Simulation summary

SiF2I2 on Ru/Si-terminated RuSi(110) (CsCl prototype) was studied in detailed balance with unit sticking on rev-vdW-DF2 (remark: this method missed its lab check on binding energies; an adsorbed state has a lower form, perhaps behind a barrier), where its log10 of the desorption rate constant in s⁻¹ (200 °C) equals 8.3, its log10 of the desorption rate constant in s⁻¹ (300 °C) equals 9.8 and its log10 of the desorption rate constant in s⁻¹ (400 °C) equals 10.7.

Within r2SCAN on r2SCAN+rVV10 geometries, an O atom (in C2H5O; bonded to C, and to W of the surface) of reacted Si(OEt)4 (split into C6H15O3Si (on W) and C2H5O (on W)) on W(110) (clean surface) (surface coverage 0.88 nm⁻²) (remark: other products may be lower) is found to have a Bader charge of O (ground state) of -1.15 e, a Bader charge of O (with the core hole, counting its charge) of -0.73 e and an adsorbate's gain of Bader electrons with the core hole (which overstates the charge transfer) of 0.57.

Within HSE06 on r2SCAN+rVV10 geometries, polar orthorhombic (Pca21) Hf0.5Zr0.5O2 with Ge on 6.25% of the cation sites (clamped to the polar phase's (001) plane at -2% biaxial strain, in its own lowest orientation, one quasi-random Hf15Zr15Ge2O64 cell) (remark: not checked against measurements) is found to have a calculated band gap (counting any defect levels) of 5.48 eV.

gaseous Ni(O2CH)⁺ (triplet, cation of: (formato)nickel) was studied in PBE0-D3(BJ)//ωB97X-D3(BJ) (remark: the singlet is spin-contaminated, so the true gap may differ much), where its electronic energy of the singlet relative to the triplet equals 0.33 eV.

Within transition-state theory on r2SCAN+rVV10, the ligand transfer F* + BCl3 → Cl* + BFCl2, which hands Cl to a top Al atom (originally bonded to 6 F) on 6-coordinate surface site on α-AlF3(01-12) (1.92 nm² slab cell) (remark: this method missed its lab check on barriers; a lower path may exist) is found to have a log10 of the rate of crossing the barrier in s⁻¹ (from the gas at 1 Torr, per free site, 150 °C) of 2.3, a log10 of the rate of crossing the barrier in s⁻¹ (from the gas at 1 Torr, per free site, 250 °C) of 2.0 and a log10 of the rate of crossing the barrier in s⁻¹ (from the gas at 1 Torr, per free site, 350 °C) of 1.7.

Within PBEsol + Boltzmann transport with a constant relaxation time, L12 Zr3In (r2SCAN-optimized geometry) (remark: the same calculation in r2SCAN missed its lab check on Hall coefficients for a constant mean free path) is found to have an ordinary weak-field Hall coefficient at 295 K (negative if electron-like) of 1.91 ×10⁻¹⁰ m³/C.

Within r2SCAN+rVV10//rev-vdW-DF2, C2H2 on CH3C-precovered Rh(111) (4.0 CH3C/nm²) (slab cell with a surface area of 1.01 nm²) (remark: the same calculation in rev-vdW-DF2 missed its lab check on clean surfaces; the slab's lower magnetic state isn't used) is found to have an adsorption energy (negative if bound) of -2.99 eV and a change in adsorption energy from the clean surface (positive if weaker) of 0.16 eV.

Within PBEsol, randomly placed P atoms on Ir sites in Ir (Fm-3m) (2.9 per 100 lattice sites) is found to have a shortest distance from P to the nearest P of 3.17 Å, a shortest distance from P to the nearest Ir of 2.27 Å and a shortest distance from Ir to the nearest Ir of 2.59 Å.